Simulation summary

We ran DFT-HSE06 on C on O's site next to Sn on Hf's site in monoclinic HfO2 in P21/c (charge -1, spin 1/2, on the O site with 4 Hf at a mean 2.20 Å, about C1 symmetry, nucleus: Hf with 6 O at 2.05 to 2.28 Å and 1 C at 2.31 Å, 2.31 Å from the atom with the most spin) (remark: this charge is never the stable one; the isotropic part lacks core polarization) and found that its isotropic ¹⁷⁷Hf hyperfine coupling a is 109 MHz and its axial ¹⁷⁷Hf hyperfine coupling b (A∥ = a + 2b) is 14.9 MHz.